First-principles data

crystal & symmetry & theory & result \\
\hline
tetragonal LuNiBC & P4/nmm & DFT-r2SCAN & unscreened intraband plasma energy 3.51 eV; lowest principal unscreened plasma frequency 3.41 eV; lowest volume plasmon energy E$_{p}$ 18.79 eV; α$_{s}$ (opaque sample) 49 %; visible light transmittance of a 10 nm film 26 %; spectral width of the hyperbolic regime 0.00 eV \\
monoclinic Y$_{6}$Ge$_{2}$SiTe$_{3}$ & C2/m & r2SCAN+rVV10 & unscreened intraband plasma energy 1.82 eV; lowest principal unscreened plasma frequency 1.67 eV; lowest volume plasmon energy E$_{p}$ 15.29 eV; α$_{s}$ (opaque sample) 61 %; visible light transmittance of a 10 nm film 41 %; spectral width of the hyperbolic regime 0.00 eV \\
hexagonal Hf$_{6}$PdSe$_{2}$ & P$\bar{6}$2m & DFT-r2SCAN & unscreened intraband plasma energy 3.05 eV; lowest principal unscreened plasma frequency 1.16 eV; lowest volume plasmon energy E$_{p}$ 18.90 eV; Q$_{LSP}$ (−ε′/ε″) at 633 nm 0.09; α$_{s}$ (opaque sample) 41 %; visible light transmittance of a 10 nm film 21 % \\
rhombohedral Sc$_{4}$PdPtCu$_{2}$ & R$\bar{3}$m & DFT-r2SCAN & unscreened intraband plasma energy 5.14 eV; lowest volume plasmon energy E$_{p}$ 12.62 eV; Q$_{LSP}$ (−ε′/ε″) at 633 nm 0.68; α$_{s}$ (opaque sample) 39 %; visible light transmittance of a 10 nm film 58 %; spectral width of the hyperbolic regime 0.00 eV \\
monoclinic Cu$_{2}$Au$_{6}$Ge & C2/m & DFT-r2SCAN & unscreened intraband plasma energy 6.33 eV; lowest principal unscreened plasma frequency 5.96 eV; Q$_{LSP}$ (−ε′/ε″) at 633 nm 0.96; α$_{s}$ (opaque sample) 28 %; visible light transmittance of a 10 nm film 30 %; spectral width of the hyperbolic regime 0.00 eV \\
tetragonal MnGe$_{2}$ & I4/mcm & DFT-r2SCAN & unscreened intraband plasma energy 4.37 eV; lowest volume plasmon energy E$_{p}$ 18.34 eV; α$_{s}$ (opaque sample) 39 %; visible light transmittance of a 10 nm film 17 %; mean ε2 over 800–2500 nm (interband only, no Drude term) 45 \\
tetragonal MgTi$_{2}$Ir$_{2}$ & P4/mbm & DFT-r2SCAN & unscreened intraband plasma energy 4.18 eV; lowest principal unscreened plasma frequency 3.72 eV; lowest volume plasmon energy E$_{p}$ 12.57 eV; α$_{s}$ (opaque sample) 47 %; visible light transmittance of a 10 nm film 19 %; spectral width of the hyperbolic regime 0.00 eV \\
orthorhombic Ca$_{3}$Pd$_{2}$Au$_{9}$ & Immm & DFT-r2SCAN & unscreened intraband plasma energy 4.15 eV; lowest principal unscreened plasma frequency 3.73 eV; Q$_{LSP}$ (−ε′/ε″) at 633 nm 0.19; α$_{s}$ (opaque sample) 39 %; visible light transmittance of a 10 nm film 32 %; spectral width of the hyperbolic regime 0.00 eV \\
NdCoGe3 & I4mm & DFT-r2SCAN & unscreened intraband plasma energy 3.55 eV; lowest principal unscreened plasma frequency 3.46 eV; lowest volume plasmon energy E$_{p}$ 16.19 eV; α$_{s}$ (opaque sample) 42 %; visible light transmittance of a 10 nm film 17 %; spectral width of the hyperbolic regime 0.00 eV \\
Sc4Sb2TeSe & P2/m & DFT-r2SCAN & unscreened intraband plasma energy 3.96 eV; lowest principal unscreened plasma frequency 3.86 eV; lowest volume plasmon energy E$_{p}$ 16.50 eV; α$_{s}$ (opaque sample) 59 %; visible light transmittance of a 10 nm film 43 %; spectral width of the hyperbolic regime 0.00 eV \\
ThBiSb & P4/nmm & r2SCAN+rVV10 & unscreened intraband plasma energy 4.77 eV; lowest principal unscreened plasma frequency 3.20 eV; lowest volume plasmon energy E$_{p}$ 15.02 eV; α$_{s}$ (opaque sample) 46 %; visible light transmittance of a 10 nm film 21 %; spectral width of the hyperbolic regime 0.00 eV \\
orthorhombic LaYGaAl & Amm2 & DFT-r2SCAN & unscreened intraband plasma energy 2.27 eV; lowest principal unscreened plasma frequency 1.98 eV; lowest volume plasmon energy E$_{p}$ 12.60 eV; α$_{s}$ (opaque sample) 49 %; visible light transmittance of a 10 nm film 28 %; spectral width of the hyperbolic regime 0.00 eV \\
Ca3Pt4Zn7 & C2/m & DFT-r2SCAN & unscreened intraband plasma energy 4.00 eV; lowest principal unscreened plasma frequency 3.24 eV; lowest volume plasmon energy E$_{p}$ 11.91 eV; Q$_{LSP}$ (−ε′/ε″) at 633 nm 0.96; α$_{s}$ (opaque sample) 31 %; visible light transmittance of a 10 nm film 32 % \\
Hf4C3N & R-3m & DFT-r2SCAN & unscreened intraband plasma energy 4.70 eV; lowest principal unscreened plasma frequency 3.56 eV; lowest volume plasmon energy E$_{p}$ 22.00 eV; interband transition threshold 0.34 eV; α$_{s}$ (opaque sample) 55 %; visible light transmittance of a 10 nm film 48 % \\
Mg6Pd5Pt & Cmmm & DFT-r2SCAN & unscreened intraband plasma energy 6.48 eV; lowest principal unscreened plasma frequency 5.21 eV; lowest volume plasmon energy E$_{p}$ 14.96 eV; Q$_{LSP}$ (−ε′/ε″) at 633 nm 0.99; α$_{s}$ (opaque sample) 25 %; visible light transmittance of a 10 nm film 39 % \\
NiRu3Ga4 & Pmmm & DFT-r2SCAN & unscreened intraband plasma energy 5.07 eV; lowest principal unscreened plasma frequency 4.62 eV; lowest volume plasmon energy E$_{p}$ 19.81 eV; α$_{s}$ (opaque sample) 45 %; visible light transmittance of a 10 nm film 29 %; spectral width of the hyperbolic regime 0.00 eV \\